- orthorhombic LiTl2CuCl4 in Fddd, No. 70: r2SCAN+rVV10 avg. Bader charge (Li) 0.88 e, avg. Bader charge (Tl) 0.75 e, avg. Bader charge (Cu) 0.60 e, avg. Bader charge (Cl) -0.75 e
- B1 ZrC: r²SCAN bulk modulus B_0 231 GPa; vs lab value: bulk modulus = 206 GPa (298 K)